Computed values

triclinic BaAg2GeTe3S (No. 1), holes by r2SCAN + spin-orbit coupling (remark: The undoped crystal's own electrons and holes change the coefficient by 10 μV/K or more up to 10¹⁹ per cm³ at 600 K and up to 10¹⁹ at 900 K, and the second set's often at heavier doping and lower temperature too. Those values, of which some even have their sign reversed, hang on the gap, and on giving electrons and holes the same relaxation time. r2SCAN usually makes a gap too narrow. HSE06 gives these bands a gap of 0.65 eV) -> Seebeck coefficient α for a doping density of 1e+18/cm³ at 300 K 418 uV/K, Seebeck coefficient α for a doping density of 1e+19/cm³ at 300 K 235 uV/K, Seebeck coefficient α for a doping density of 1e+20/cm³ at 300 K 81 uV/K, Seebeck coefficient α for a doping density of 1e+21/cm³ at 300 K 26 uV/K